First-principles data

Formula, Space group, System, Functional, Remark, Result
NbWS₂Se₂, "P3m1, trigonal", "chromium at the niobium position, 1 in 4", DFT-LDA, doubtful: it includes the strain energy of another functional's geometry, substitutional energy 1.2 eV
NiPdPtCo, "P4mm, tetragonal", "(110) surface plane, 7.5 Å film", PET-OMat-S (machine-learned potential), -, specific surface energy 2.0 J m⁻²
copper chromium disulfide (CuCrS₂), "R3m, rhombohedral", "(112̄0) surface plane, 6.9 Å film", DFT (PBEsol), -, workfunction 4.8 eV
Co₃FeMn₂P₃, "Amm2, orthorhombic", -, r2SCAN meta-GGA, -, maximum local spin moment 3.128 μ_B
CuCoGe₂, "Pmn2₁, orthorhombic", "(100) surface plane, 3.5 Å film", r2SCAN meta-GGA, -, specific surface energy 1.2 J m⁻²
Si₆SnGe₅, "P31m, trigonal", -, PET-OMat-S (machine-learned potential), -, incompressibility 68 GPa
Mg₂SrAs₂, "P3̄m1, trigonal", "indium at the magnesium position, under -3% of biaxial strain in the (0001) plane (on the ordered crystal's own axes), 25% In", PBE+D3(BJ), "doubtful: the moment doesn't fit the electron count, so bands are partly filled on this k-mesh", calculated widest DOS gap near the Fermi level EF 0.265 eV; calculated energy separation between the highest filled and lowest empty states 0.000 eV
VPt3, Pm-3m, "(111) surface, 9.1 Å film", DFT (PBE), -, DOS near EF (about ±0.2 eV) 1.192 states/eV per atom; spin polarisation near the Fermi level 60.32 %; maximum local spin moment 1.126 μ_B
ZrSi2-type hafnium digermanide, -, "(001) surface plane, 7.5 Å film", DFT (PBEsol), -, workfunction 4.2 eV
yttrium platinum bismuth (YPtBi), "R3m, rhombohedral", "neutral oxygen in an interstitial position, under -1.5% of biaxial strain in the (111) plane, 24-atom cell", DFT (PBEsol), -, calculated energy separation between the highest filled and lowest empty states 0.000 eV
Pb₂SnSe₂Te, "Immm, orthorhombic", -, DFT (PBEsol), -, a 4.342 Å; unit-cell edge length b 6.151 Å; c lattice constant 13.06 Å; ρ 7.796 g cm⁻³; mean nearest-neighbour distance 3.025 Å; shortest nearest-neighbor distance 2.990 Å
Al₂PAs, "R3m, rhombohedral", "(112̄0) surface plane, 9.9 Å film", PBE0@PBE, -, calculated bandgap energy 2.1 eV